First-principles data

According to r2SCAN, a (110)-oriented AlNd2Ge6 surface in C2/m, monoclinic (outermost layer 2 Ge, subsurface Ge) has a tensile surface stress averaged over directions of 1.4 N/m.
According to r²SCAN with HSE06 band edges, Ca vacancy in Ca3VN3 in Cmcm (site 4c at 0 0.11 0.25) (remark: further charges may be stable) has a transition level above valence band (-1/-2) of 0.94 eV and a transition level below conduction band (-1/-2) of 0.95 eV.